DFT results

| formula | case | theory | remark | result |
|---|---|---|---|---|
| an isolated pair of neutral Ni and Re atoms | lowest electronic state found, relative to the separate atoms | scalar-relativistic Hartree-Fock | not checked against measurements; lacks spin-orbit coupling, which matters here | energy relative to the separated atoms at R = 1.6 Å 13.31 eV; energy relative to the separated atoms at R = 1.8 Å 6.862 eV; energy relative to the separated atoms at R = 2 Å 3.788 eV |
| SiH4 adsorbed on a bare In0.5Ga0.5As(110) slab | adsorbed as the whole molecule, 0.69 per square nanometre | r2SCAN+rVV10 | this method missed its lab check; the alloy is an ordered stand-in | ΔE_ads (negative means binding) -0.35 eV |
| dipolar dissociation (DD) channel e⁻ + SnO(OH) → [OH]⁻ + [SnO]⁺ + e⁻ (gas phase) | - | r2SCAN-D4//ωB97X-D3(BJ) | not checked against measurements | minimum energy thermochemically required for the reaction at 0 K 9.98 eV |
| Co(0001) with 1.2×10¹⁴ Cl/cm² on its terrace | etch step *CoCl2 + *Cl → CoCl3(g) (the Co is an adatom, and takes Cl from the terrace), 0.84 nm² slab cell | r2SCAN+rVV10 | not checked against measurements; the open-shell product is less sure | ΔEr for forming the separated products 4.48 eV; energy to desorb the gaseous product 4.42 eV |
| organosilicate glass (SiCOH) with CH3/Si = 1/3 (Si30C10O55H30 model) | one H2 molecule, at the bottleneck in one periodic cell, closest contact 2.19 Å between H of the gas and H of the glass, opening centred 2.27 Å from the nearest atom of the undisturbed structure | r2SCAN+rVV10 | the glass is a bond-switching model; the gas only turns or shifts at the saddle; the top is approximate, as no saddle converged | jump length across the barrier 0.3 Å; greatest start-to-end displacement of an atom of the glass matrix in the activated hop 0.0 Å; barrier height of that single hop above the higher of its two minima, at coarser numerical settings 0.17 eV; barrier height of that single hop above the lower of its two minima, at coarser numerical settings 0.18 eV |
| a-SiO2 with an OH site density of 4.1 sites/nm² | dimethylbis(methylcyclopentadienyl)hafnium adsorbed on a full inhibitor layer of bis(dimethylamino)dimethylsilane (bound by SiMe2(NMe2)2 + H* → SiC4H12N* + C2H7N; 2.1 per nm²), in-plane cell area 1.45 nm² | transition-state theory on r2SCAN+rVV10 | not checked against measurements; one patch of a glass that a learned potential made; the slab has a lower form; with estimated vibrations | Arrhenius E_des for intact molecular desorption at 250 °C 0.76 eV; log10(ν_des / s⁻¹) for desorption of the intact molecule at 250 °C 18.4; log10(k_des/s⁻¹) for molecular desorption at 150 °C 9.2; log10(k_des/s⁻¹) for molecular desorption at 250 °C 11.0; log10(k_des/s⁻¹) for molecular desorption at 350 °C 12.2 |
| Mg and Si co-doped wurtzite AlN (8.33% and 8.33% of cation sites, respectively) | (0001) film, εxx = εyy = +3%, single SQS cell (Al40Mg4Si4N48) | DFT-PBEsol | not checked against measurements | basal-plane static dielectric constant at fixed strain 9.12; static dielectric constant along c at fixed strain 10.78 |
| gaseous MnI(CO)2 | name: dicarbonyliodomanganese | r2SCAN-D4//ωB97X-D3(BJ) | not checked against measurements | IP_vert 7.68 eV; adiabatic IE 7.43 eV; electron affinity E(optimized neutral) − E(optimized anion) 2.18 eV |